DFT results

Q: What does r2SCAN on r2SCAN+rVV10 geometries give for a surface O atom (bonded to H and Al, and to Hf of the adsorbate; accepting an H bond from O; level with the adsorbate-free surface's top heavy atom) beside intact adsorbed HfCl4 on (1-102) face of alpha-phase Al2O3, hydroxylated to 4.1 terminally bound and 4.1 bridge-bonded OH per nm² (adsorbate coverage of 0.82 per nm²) (remark: a bond of the surface opens)?
A: The ground-state Bader charge of O is -1.45 e and the Bader charge on O in the core-hole state, including the charge of the hole is -0.90 e.

Q: What does DFT-r2SCAN give for Sc_Mg-V_Mg in cubic MgO (Fm-3m) (q = -1)?
A: The mean QTAIM charge q(O) of 2 atoms 1.6 Å from the centre of the defect is -1.55 e, the mean QTAIM charge q(O) of 2 atoms 2.6 Å from the centre of the defect is -1.61 e, the mean QTAIM charge q(O) of 2 atoms 2.7 Å from the centre of the defect is -1.64 e, the mean QTAIM charge q(O) of 4 atoms 3.4 Å from the centre of the defect is -1.63 e, the mean QTAIM charge q(Mg) of 4 atoms 3.8 Å from the centre of the defect is 1.67 e and the Q_Mg (Bader, single atom at r = 4.3 Å from the defect centre) is 1.67 e.

Q: What does r2SCAN on r2SCAN+rVV10 geometries give for a surface O atom (bonded to Si, and to Zr of the adsorbate; 0.3 Å below the adsorbate-free surface's top heavy atom) beside the adsorbed product of the step O-Zr(NEtMe)3* + NH3 → O-Zr(NH2)(NEtMe)2* + HNEtMe (earlier: Zr(NEtMe)4 binds at O-H and loses NEtMe as HNEtMe) on α-cristobalite SiO2(101) with 4.9 single silanols per nm² (coverage 0.61 per nm²) (remark: the product may have lower forms)?
A: The ground-state Bader charge of O is -1.50 e and the Bader charge on O in the core-hole state, including the charge of the hole is -0.85 e.

Task: estimate the DFT-r2SCAN result for Cd_Hf in monoclinic HfO2 (charge 0, atom: O with 1 O at 1.49 Å and 2 Hf at 2.11 to 2.28 Å, 3.0 Å from the defect).
Answer: ground-state Bader charge of O -0.70 e and change in O Bader charge relative to the perfect crystal 0.59 e

Q: What does r2SCAN on r2SCAN+rVV10 geometries give for a surface O atom (bonded to 2 Zr, and to Zr of the adsorbate; 0.3 Å below the adsorbate-free surface's top heavy atom) beside the adsorbed product of the step O-H* + ZrBr4 → O-ZrBr3* + HBr on hydroxyl-covered monoclinic ZrO2(-111) with a bridging OH density of 4.5 × 10¹⁴ cm⁻² (adsorbate coverage of 0.75 per nm²) (remark: the product may have lower forms)?
A: The ground-state Bader charge of O is -1.28 e and the Bader charge on O in the core-hole state, including the charge of the hole is -0.80 e.